crystal  space group  method  result
MnPd7P2  I4/mmm  DFT-r2SCAN  bulk modulus B_0 167 GPa
Zr3SnO8  P-43m  DFT-r2SCAN  self-trapped hole level depth 1.83 eV; hole self-trapping energy 0.70 eV; energy level above the VBM of a hole self-trapped on O 1.83 eV